Simulation summary

According to SCAN+rVV10, PtTeCl2 in P-1, triclinic has an average volume per atom of 23.9 Å³ per atom.